Simulation summary

Sc₂HfGe₂ (P4/mbm), (100) facet, 7.1 Å film / HSE / WF: 3.7 eV
YHfNi₂Al₄ (Amm2), (010) facet, 4.1 Å film / r²SCAN / WF: 4.2 eV
Pd₇In (I4/mmm), (100) facet, 5.9 Å film / GGA-PBEsol / WF: 5.0 eV
RuRh₂Co (P4/mmm), (110) facet, 3.7 Å film / PBEsol+SOC / WF: 5.1 eV
Co2Cu5 (R-3m), (11-20) surface, 3.7 Å film / GGA-PBEsol / WF: 4.5 eV
TiMoAl₂ (Imm2), (010) facet, 6.3 Å film / r²SCAN / WF: 4.4 eV
WPd₁₂ (Im3̄), (001) facet, 11.0 Å film / HSEsol / WF: 5.1 eV
UAsS (P4/nmm), (100) facet, 7.6 Å film / HISS (remark: doubtful: this k-mesh is coarse for a metal) / WF: 4.2 eV